Q: What does HSE06+D3(BJ) give for a 2D sheet of Hf$_{2}$Ti$_{2}$SnS$_{10}$ (space group C2/m) (2 layers)?
A: The mean electron effective mass is 0.45 electron masses.

Q: What does SevenNet-l3i5 (machine-learned potential) give for the RuFe$_{2}$Al$_{3}$ (110) surface (space group P4/mmm) (8.2 Å film)?
A: The surface energy is 1.9 J/m².

Q: What does DFT (PBEsol) give for Co$_{3}$NiCu$_{4}$ (space group Amm2)?
A: The density of states within about 0.4 eV of the Fermi level is 0.909 states/eV per atom, the spin polarisation near the Fermi level is -59.91 % and the largest spin moment on one atom is 1.562 μB.

Task: estimate the AM05 result for Mg2GeO4 (space group Fd-3m).
Answer: theoretical band gap 3.4 eV
Experimentally, Mg2GeO4 (spinel, Fd-3m) has an optical gap of 5.1 eV (film, spectroscopic ellipsometry).

Q: What does DFT (PBEsol) give for $\mathrm{V_{Nb}}^{×}$ in Hf$_{2}$Nb$_{2}$CN$_{3}$ (space group P4/mmm) (32-atom cell, from the pure elements)?
A: The formation energy is 2.3 eV.

Task: estimate the r2SCAN+rVV10 result for a neutral Cr vacancy in CrPt6Sb (space group P4/mmm) (32-atom cell).
Answer: density of states within about 0.4 eV of the Fermi level 0.804 states/eV per atom, spin polarisation near the Fermi level 36.12 %, net spin moment of the cell 11.26 μB and largest spin moment on one atom 3.304 μB

Q: What does HSE06 hybrid DFT give for $\mathrm{S_{O}}$ (site 3 of 3) in La$_{2}$CrO$_{6}$ (space group C2/c) (1 in 24)?
A: The lattice constant a is 14.68 Å, the lattice constant b is 4.415 Å, the lattice constant c is 8.746 Å, the mean distance from the doped site to its 5 nearest neighbours is 2.810 Å and the change in volume per atom is 4.861 %.

Q: What does DFT-LDA give for the Sn$_{4}$GeTe$_{5}$ (100) surface (space group I4) (9.8 Å film) (remark: doubtful: it includes the strain energy of another functional's geometry)?
A: The surface energy is 0.4 J/m².

Q: What does HISS give for the SrCo$_{2}$Ga$_{2}$ (100) surface (space group I4/mmm) (8.3 Å film) (remark: doubtful: the run may have ended in a false, metastable or unconverged electronic or spin state)?
A: The net magnetic moment is 0.6 μB per atom.

Q: What does SCAN+rVV10 give for a 2D sheet of MgV$_{2}$Cl$_{6}$ (space group C2/m) (1 layer) (remark: not the ground state)?
A: The theoretical band gap is 2.7 eV.

Task: estimate the r2SCAN meta-GGA result for $\mathrm{Ti_{Nb}}^{×}$ in K$_{3}$TiNb$_{2}$O$_{9}$ (space group P-3m1) (30-atom cell).
Answer: mean outward shift of the defect site's first shell of neighbours -0.013 Å and largest shift of a host atom 0.148 Å

Q: What does r2SCAN meta-GGA give for K2FeRuS6 (space group R3m)?
A: The elastic Debye temperature is 270.5 K.

Q: What does DFT (PBEsol) give for a (100) film of SrPtAuSn2 (about 9 Å thick (on the ordered crystal's own axes))?
A: The lattice constant a is 4.679 Å, the lattice constant b is 10.74 Å, the mean distance to the nearest neighbour is 2.781 Å and the height between the outermost atoms is 7.971 Å.

Task: estimate the DFT (PBEsol) result for $\mathrm{Pb_{Sc}}$ in BaSc$_{2}$O$_{4}$ (space group I4$_{1}$/amd) (1 in 8).
Answer: theoretical widest gap near the Fermi level 2.210 eV and theoretical gap between filled and empty levels 0.000 eV

Q: What does HSE06 hybrid DFT give for $\mathrm{Ti_{Ga}}^{×}$ in TiRhPdGa (space group I-4m2) (32-atom cell) (remark: doubtful: the average over energy may be far from the value at the Fermi level itself, and can even change the other way)?
A: The density of states within about 0.4 eV of the Fermi level is 0.308 states/eV per atom.

Task: estimate the PBEsol+DMFT result for ZrCo$_{4}$Au (space group F-43m).
Answer: largest lasting moment of a d shell in the paramagnet 0.697 μB and largest instantaneous moment of a d shell 1.563 μB